a-InGaZnO$_4$ at a low density of 5.24 g/cm³, O atom (neighbours Ga at 1.80 Å (which has 4 O), Zn at 1.91 Å (2 O), In at 2.12 Å (5 O); 3.22 Å from the defect) at an O vacancy (charge 0; the missing O was bonded to 2 In, 1 Ga and 1 Zn; nearest metals Ga at 1.6 Å, Zn at 1.7 Å, In at 2.5 Å, In at 3.2 Å and Ga at 3.8 Å)
functional: r²SCAN with a full core hole
remark: such values missed their lab check; a learned potential made the glass
shift of the onset of the O K-edge absorption (relative to the same atom without the defect): -0.50 eV
shift of the centroid of the O K-edge absorption (relative to the same atom without the defect): 0.16 eV

Ga-Zn-O in the amorphous phase (Ga:Zn at. ratio 2:1), O atom (of those within 4 Å) whose 1s level changes most at an O vacancy (charge +2)
functional: r²SCAN with a full core hole
remark: such values missed their lab check; a learned potential made the glass; some sites include a lasting rearrangement of the glass
shift of the onset of the O K-edge absorption (relative to the same atom without the defect, mean over the 9 sites where it's bonded to 3 Ga): 0.28 eV
shift of the onset of the O K-edge absorption (relative to the same atom without the defect, mean over the 3 sites where it's bonded to 3 Ga and 1 Zn): -0.50 eV
shift of the onset of the O K-edge absorption (relative to the same atom without the defect, mean over the 3 sites where it's bonded to 1 Ga and 3 Zn): 0.07 eV
shift of the centroid of the O K-edge absorption (relative to the same atom without the defect, mean over 34 sites): -0.15 eV
shift of the centroid of the O K-edge absorption (relative to the same atom without the defect, lowest of 34 sites): -0.96 eV
shift of the centroid of the O K-edge absorption (relative to the same atom without the defect, highest of 34 sites): 0.59 eV

In-Zn-O in the amorphous phase (In:Zn at. ratio 1:2), O atom (neighbours Zn at 2.07 Å (which has 3 O), Zn at 2.07 Å (4 O), Zn at 2.11 Å (5 O), Zn at 2.13 Å (5 O), Zn at 2.32 Å (5 O); 2.67 Å from the defect) at an O vacancy (charge 0; the missing O was bonded to 4 Zn; nearest metals Zn at 1.4 Å, Zn at 1.6 Å, Zn at 1.7 Å, Zn at 2.3 Å and Zn at 3.1 Å)
functional: r²SCAN with a full core hole
remark: such values missed their lab check; a learned potential made the glass
shift of the onset of the O K-edge absorption (relative to the same atom without the defect): -0.28 eV
shift of the centroid of the O K-edge absorption (relative to the same atom without the defect): 0.02 eV

In-Ga-O in the amorphous phase (In:Ga at. ratio 1:2), O atom (neighbours Ga at 1.91 Å (which has 4 O), Ga at 1.93 Å (5 O), In at 2.05 Å (5 O); 1.44 Å from the defect) at an O vacancy (charge +2; the missing O was bonded to 1 In and 2 Ga; nearest metals Ga at 1.7 Å, Ga at 2.0 Å, In at 2.5 Å, Ga at 3.0 Å and Ga at 3.0 Å)
functional: r²SCAN with half a core hole
remark: such values missed their lab check; a learned potential made the glass
shift of the onset of the O K-edge absorption (relative to the same atom without the defect): 0.52 eV
shift of the centroid of the O K-edge absorption (relative to the same atom without the defect): -0.04 eV

amorphous 2:1:3 indium-gallium-zinc oxide, O atom (of a hydroxyl; neighbours In at 2.20 Å (which has 5 O), Zn at 2.26 Å (5 O), In at 2.40 Å (6 O); H at 1.005 Å; 1.0 Å from the defect) at interstitial H (charge +1; as a hydroxyl; nearest metals In at 2.5 Å, In at 2.6 Å, Ga at 2.6 Å, Zn at 2.7 Å and In at 2.7 Å)
functional: r²SCAN with half a core hole
remark: such values missed their lab check; a learned potential made the glass
shift of the onset of the O K-edge absorption (relative to the same atom without the defect): 1.89 eV
shift of the centroid of the O K-edge absorption (relative to the same atom without the defect): 1.48 eV

In-Ga-O in the amorphous phase (In:Ga at. ratio 3:1), O atom (of a hydroxyl; neighbours Ga at 2.08 Å (which has 6 O), In at 2.14 Å (5 O), Ga at 2.16 Å (5 O); H at 0.992 Å; 0.99 Å from the defect) at interstitial H (charge +1; as a hydroxyl; nearest metals In at 2.6 Å, Ga at 2.6 Å, Ga at 2.7 Å, In at 2.9 Å and In at 2.9 Å)
functional: LAK with a full core hole on r²SCAN geometries
remark: such values missed their lab check; a learned potential made the glass
shift of the onset of the O K-edge absorption (relative to the same atom without the defect): 2.02 eV
shift of the centroid of the O K-edge absorption (relative to the same atom without the defect): 0.86 eV

amorphous Ga2O3, O atom (of a hydroxyl; neighbours Ga at 1.87 Å (which has 4 O), Ga at 1.98 Å (5 O); H at 0.983 Å; 0.98 Å from the defect) at interstitial H (charge +1; as a hydroxyl; nearest metals Ga at 2.4 Å, Ga at 2.5 Å, Ga at 2.8 Å, Ga at 3.0 Å and Ga at 3.1 Å)
functional: r²SCAN with half a core hole
remark: such values missed their lab check; a learned potential made the glass; includes a lasting rearrangement of the glass
shift of the onset of the O K-edge absorption (relative to the same atom without the defect): 0.85 eV
shift of the centroid of the O K-edge absorption (relative to the same atom without the defect): 1.61 eV

amorphous 2:3:1 indium-gallium-zinc oxide, O atom (neighbours Ga at 1.83 Å (which has 4 O), Zn at 1.89 Å (5 O), In at 2.16 Å (5 O); 2.97 Å from the defect) at an O vacancy (charge 0; the missing O was bonded to 2 In and 1 Ga; nearest metals Ga at 1.5 Å, In at 2.4 Å, In at 2.5 Å, Zn at 2.9 Å and Ga at 2.9 Å)
functional: LAK with a full core hole on r²SCAN geometries
remark: such values missed their lab check; a learned potential made the glass
shift of the onset of the O K-edge absorption (relative to the same atom without the defect): -0.16 eV
shift of the centroid of the O K-edge absorption (relative to the same atom without the defect): -0.02 eV

amorphous Ga-Zn oxide (Ga:Zn = 1:1), O atom (neighbours Ga at 1.85 Å (which has 4 O), Ga at 1.86 Å (5 O), Zn at 2.00 Å (4 O); 1.65 Å from the defect) at an O vacancy (charge +2; the missing O was bonded to 2 Ga and 1 Zn; nearest metals Zn at 1.8 Å, Ga at 2.0 Å, Ga at 2.4 Å, Ga at 3.0 Å and Zn at 3.2 Å)
functional: LAK with a full core hole on r²SCAN geometries
remark: such values missed their lab check; a learned potential made the glass
shift of the onset of the O K-edge absorption (relative to the same atom without the defect): 0.07 eV
shift of the centroid of the O K-edge absorption (relative to the same atom without the defect): 0.02 eV

amorphous 1:3:6 indium-gallium-zinc oxide, O atom (of those within 4 Å) whose 1s level changes most at an O vacancy (charge 0)
functional: LAK with a full core hole on r²SCAN geometries
remark: such values missed their lab check; a learned potential made the glass; some sites may ionize in a larger cell; some sites include a lasting rearrangement of the glass
shift of the onset of the O K-edge absorption (relative to the same atom without the defect, mean over the 9 sites where it's bonded to 1 Ga and 3 Zn): -0.33 eV
shift of the onset of the O K-edge absorption (relative to the same atom without the defect, mean over the 5 sites where it's bonded to 1 In, 1 Ga and 2 Zn): -0.24 eV
shift of the onset of the O K-edge absorption (relative to the same atom without the defect, mean over the 3 sites where it's bonded to 1 In and 3 Zn): -0.35 eV
shift of the centroid of the O K-edge absorption (relative to the same atom without the defect, mean over 33 sites): -0.05 eV
shift of the centroid of the O K-edge absorption (relative to the same atom without the defect, lowest of 33 sites): -0.39 eV
shift of the centroid of the O K-edge absorption (relative to the same atom without the defect, highest of 33 sites): 0.26 eV

amorphous In-Ga-Zn oxide (In:Ga:Zn = 3:2:1), O atom (neighbours Ga at 1.92 Å (which has 4 O), Ga at 1.96 Å (4 O), Ga at 1.97 Å (4 O), In at 2.45 Å (6 O); 2.22 Å from the defect) at an O vacancy (charge +2; the missing O was bonded to 1 In and 2 Ga; nearest metals Ga at 1.9 Å, Ga at 2.1 Å, In at 2.1 Å, In at 3.3 Å and Ga at 3.5 Å)
functional: r²SCAN with half a core hole
remark: such values missed their lab check; a learned potential made the glass; includes a lasting rearrangement of the glass
shift of the onset of the O K-edge absorption (relative to the same atom without the defect): 0.39 eV
shift of the centroid of the O K-edge absorption (relative to the same atom without the defect): -0.09 eV

In-Zn-O in the amorphous phase (In:Zn at. ratio 1:5), O atom (of a hydroxyl; neighbours Zn at 1.97 Å (which has 4 O), Zn at 2.09 Å (4 O), Zn at 2.22 Å (5 O); H at 0.993 Å; 0.99 Å from the defect) at interstitial H (charge +1; as a hydroxyl; nearest metals Zn at 2.3 Å, Zn at 2.4 Å, Zn at 2.5 Å, Zn at 2.5 Å and Zn at 2.8 Å)
functional: r²SCAN with a full core hole
remark: such values missed their lab check; a learned potential made the glass
shift of the onset of the O K-edge absorption (relative to the same atom without the defect): 1.37 eV
shift of the centroid of the O K-edge absorption (relative to the same atom without the defect): 0.85 eV

Ga-Zn-O in the amorphous phase (Ga:Zn at. ratio 5:1), O atom (of a hydroxyl; neighbours Ga at 1.89 Å (which has 4 O), Ga at 1.94 Å (4 O); H at 0.968 Å; 0.97 Å from the defect) at interstitial H (charge +1; as a hydroxyl; nearest metals Ga at 2.5 Å, Ga at 2.6 Å, Ga at 3.1 Å, Ga at 3.4 Å and Ga at 3.5 Å)
functional: LAK with a full core hole on r²SCAN geometries
remark: such values missed their lab check; a learned potential made the glass
shift of the onset of the O K-edge absorption (relative to the same atom without the defect): 3.02 eV
shift of the centroid of the O K-edge absorption (relative to the same atom without the defect): 1.12 eV